Compound  Space group  System  Theory  Remark  Highest-frequency Γ mode without LO–TO splitting [cm-1]
α-CF4  -  under an applied pressure of 2 GPa  PET-OMAD-S+D3(BJ) (machine-learned potential)  without LO-TO splitting  1263
triclinic TiAgF6  P-1  -  SevenNet-l3i5 (machine-learned potential)  without LO-TO splitting  566
BiInO3  Pna21  +1.5% biaxial strain in the (010) plane  PBEsol  without LO-TO splitting  560
orthorhombic Mg3Y6Cu2Ni  Cmmm  -  r²SCAN  without LO-TO splitting  222